[PBEsol] Ca₂SF₂(101̄1) slab [P3̄m1], 9.0 Å film: VBM depth below vacuum = 2.31 eV
[PBEsol+DMFT] Ni2Pt2AlSi7 [Fmm2]: max. long-lived d moment (PM state) = 0.000 Bohr magnetons, maximum equal-time d-shell moment = 0.975 Bohr magnetons, ratio of the quasiparticle effective mass to the band mass = 1.028
[HSE06] intermetallic NbPd₁₄Zn [P4/mmm], palladium-site indium (site 1 of 5), 1 in 28: substitutional energy = -2.14 eV
[r2SCAN] intermetallic RuIr₄Co₃(110) slab [P4/mmm], 3.7 Å film: calculated VBM–CBM gap = 0.00 eV